Formula; Case; Method; Remark; Result
gallium zinc oxide (amorphous, 1 Ga per 5 Zn); "Zn atom (bonded to 4 O; 3.09 Å from the defect) at interstitial H (charge -1; as a hydroxyl; nearest metals Zn at 2.4 Å, Ga at 2.4 Å, Zn at 2.5 Å, Zn at 2.7 Å and Zn at 2.7 Å)"; HSE06 on r2SCAN geometries; "such values missed their lab check; a learned potential made the glass; metals trap two of the electrons, and in HSE06 such forms are almost never as stable as charge +1; includes a lasting rearrangement of the glass"; ⁶⁷Zn quadrupole coupling C_Q (eQV_zz/h) 25.8 MHz
amorphous In-Ga-Zn oxide (In:Ga:Zn = 2:1:3); "Zn atom (bonded to 5 O; 2.85 Å from the defect) at an O vacancy holding two H (charge +2; as one H on metal and a hydroxyl; the missing O was bonded to 3 In and 1 Zn; nearest metals In at 2.1 Å, In at 2.1 Å, Zn at 2.5 Å, In at 2.6 Å and Zn at 3.2 Å)"; DFT (r2SCAN); "such values missed their lab check; a learned potential made the glass"; "⁶⁷Zn quadrupole coupling C_Q (eQV_zz/h) -28.1 MHz; η (EFG) 0.70"
indium zinc oxide (amorphous, 1 In per 5 Zn); Zn atom (bonded to 3 O at 1.86 to 1.94 Å), defect-free, quenched sample 6; DFT (r2SCAN); "such values missed their lab check; a learned potential made the glass"; "⁶⁷Zn quadrupole coupling C_Q (eQV_zz/h) 50.7 MHz; η (EFG) 0.55"
gallium zinc oxide (amorphous, 1 Ga per 1 Zn); "Zn atom (neighbours O at 1.84, 1.86 and 2.05 Å; nearest metal Zn at 2.67 Å; 2.53 Å from the defect) at an O vacancy (charge +2; the missing O was bonded to 2 Ga and 1 Zn; nearest metals Ga at 2.0 Å, Ga at 2.1 Å, Zn at 2.5 Å, Ga at 3.3 Å and Ga at 3.4 Å)"; DFT (r2SCAN); "such values missed their lab check; a learned potential made the glass; the sign means little, as η is near 1"; "⁶⁷Zn quadrupole coupling C_Q (eQV_zz/h) 47.5 MHz; η (EFG) 0.94"